DFT results

At the DD-r²SCAN level, a complex of an oxygen vacancy and carbon at the oxygen position in beta-gallium(III) oxide (C2/m) (on the O site with 3 Ga neighbours at a mean 1.91 Å and the O site with 4 Ga neighbours at a mean 2.01 Å, net spin 0 μB at charge +2 and 1 μB at charge +1, in a metastable form at charge +2) (remark: one charge is never the lowest (negative U); the host also self-traps holes; such values missed their lab check) shows a vertical emission energy for radiative capture of a hole by the defect in charge state +1 of 1.40 eV and a vertical valence-band-to-defect transition energy, initial charge +2 of 3.38 eV.
At the r2SCAN level, copper at the silicon position in 3C-silicon carbide (F4̄3m) (net spin 2 μB at charge +1 and 3 μB at charge 0) (remark: the spin is unsure; such energies were too low in their lab check) shows a photon energy of vertical emission on electron capture at charge +1, if radiative of 1.52 eV and a vertical valence-band-to-defect transition energy, initial charge +1 of 0.20 eV.
At the DD-r²SCAN level, magnesium at the zirconium position in baddeleyite (zirconium dioxide) (net spin 0 μB at charge 0 and 1 μB at charge -1) (remark: one charge is never the lowest (negative U); such values missed their lab check) shows a photon energy of vertical emission on electron capture at charge 0, if radiative of 0.11 eV.
According to DD-r²SCAN, gold at the hafnium position in HZO (Pc) (net spin 1 μB at charge 0 and 0 μB at charge -1) (remark: the host also self-traps holes; such values missed their lab check) has a vertical emission energy for radiative capture of a hole by the defect in charge state -1 of 0.69 eV and a vertical valence-band-to-defect transition energy, initial charge 0 of 3.03 eV.